{"compound": "short-circuited Mo(110)/HfO2(001)/Mo(110) capacitor with a polar Pca2_1 film", "system": "8 cation planes thick, bcc Mo strained to fit the film, abrupt single-domain model, polarization counted from cubic fluorite, polarized from bottom to top, with one O moved from the film's outermost layer into the electrode at the bottom interface, one per 79 Å², neutral cell, planes counted from the interface that the polarization points away from", "method": "r2SCAN+rVV10", "remark": "not checked against measurements", "defect-induced band shift in cation layer 1 with respect to the Fermi level [eV]": 0.02, "defect-induced band shift in cation layer 2 with respect to the Fermi level [eV]": -0.06, "defect-induced band shift in cation layer 3 with respect to the Fermi level [eV]": -0.07, "defect-induced band shift in cation layer 4 with respect to the Fermi level [eV]": -0.05, "defect-induced band shift in cation layer 5 with respect to the Fermi level [eV]": -0.04, "defect-induced band shift in cation layer 6 with respect to the Fermi level [eV]": -0.03}